Within HSE06, the point defect C_{i} in β-silicon nitride (P63/m) (charge -1, spin 1/2, about Cs symmetry, nucleus: N with 3 Si at 1.73 to 1.74 Å, 3.47 Å from the atom with the most spin, mean of 2 alike) is found to have a principal ¹⁴N hyperfine value (smallest in size) of 2.19 MHz, a principal ¹⁴N hyperfine value (middle in size) of 2.36 MHz, a principal ¹⁴N hyperfine value (largest in size) of 3.20 MHz and a core-polarization part of the isotropic ¹⁴N hyperfine coupling of -0.22 MHz.
Within HSE06, the point defect H_{i} in w-aluminum nitride (charge 0, spin 1/2, about C3v symmetry, nucleus: N with 4 Al at 1.88 to 1.92 Å and 1 H at 2.11 Å, 2.11 Å from the atom with the most spin, mean of 3 alike) (remark: this charge is never the stable one) is found to have a principal ¹⁴N hyperfine value (smallest in size) of 9.43 MHz, a principal ¹⁴N hyperfine value (middle in size) of 9.45 MHz, a principal ¹⁴N hyperfine value (largest in size) of 20.1 MHz and a core-polarization part of the isotropic ¹⁴N hyperfine coupling of -3.16 MHz.